PBE+D3(BJ) run on BaSrCa₂N₂Cl₂ (space group R3m, No. 160), 1/1 SL (remark: doubtful) finished: hole effective mass (harmonic mean over directions) = 3.784 m₀
PBEsol run on CdZnSeS (space group P4̄m2, No. 115), 2/2 SL finished: hole effective mass (harmonic mean over directions) = 0.254 m₀
PBE+D3(BJ) run on WMoS₂TeSe (space group P3m1, No. 156), 1/1 SL finished: hole effective mass (harmonic mean over directions) = 0.869 m₀
WC run on ScInGaN₃ (space group Imm2, No. 44) finished: hole effective mass (harmonic mean over directions) = 0.469 m₀
PBE+rVV10L run on Li₂Cu₂TiS₄ (space group Cm, No. 8), 2/2 SL (remark: doubtful) finished: hole effective mass (harmonic mean over directions) = 1.779 m₀
PBE run on CuTaO₃ (space group R3̄c, No. 167) finished: hole effective mass (harmonic mean over directions) = 3.132 m₀
r2SCAN run on SiGeC₆ (space group P4̄m2, No. 115), 1/1 SL finished: hole effective mass (harmonic mean over directions) = 0.409 m₀
LDA run on Cd₂MgZnS₂Se₂ (space group P3m1, No. 156), 1/1 SL finished: hole effective mass (harmonic mean over directions) = 0.311 m₀
PBEsol run on SrZnF₄ (space group P4/mmm, No. 123) (remark: doubtful) finished: hole effective mass (harmonic mean over directions) = 1.849 m₀
PBEsol run on anti-Ruddlesden–Popper Ca₄As₂O (space group I4/mmm, No. 139) finished: hole effective mass (harmonic mean over directions) = 0.323 m₀
PBEsol run on PbHfO₃ (space group P4mm, No. 99) finished: hole effective mass (harmonic mean over directions) = 0.549 m₀
r²SCAN+D3(BJ) run on H₂CaCdO₂Cl₂ (space group P3m1, No. 156), 3/3 SL (remark: doubtful) finished: hole effective mass (harmonic mean over directions) = 2.668 m₀